HSEsol+SOC predicts that the (010) surface of HfW3C4 (space group C2/m) (7.8 Å film) has a mean density of states in a window of roughly ±0.2 eV centred on E_F of 0.341 states/eV per atom.
GGA-PBEsol gives FePd2Zn (space group P4/mmm) a mean density of states in a window of roughly ±0.2 eV centred on E_F of 0.501 states/eV per atom, a Fermi velocity averaged over the Fermi surface of 4.961 10⁵ m/s, a spin polarization ratio near the Fermi energy of -50.10 %, a polycrystalline shear modulus in the Voigt-Reuss-Hill approximation of 76.64 GPa, an aggregate Young's modulus Y (VRH) of 201.4 GPa and an elastic constant C11 of 292.4 GPa.
GGA-PBEsol gives the (0 1 0) surface plane of Sc3AsTe (space group P21/m, monoclinic) (5.9 Å thick) a mean density of states in a window of roughly ±0.2 eV centred on E_F of 1.136 states/eV per atom.
r2SCAN+SOC predicts that the (111) surface of Fr2NbBr6 (space group Fm-3m) (12.4 Å film) has a mean density of states in a window of roughly ±0.2 eV centred on E_F of 1.275 states/eV per atom.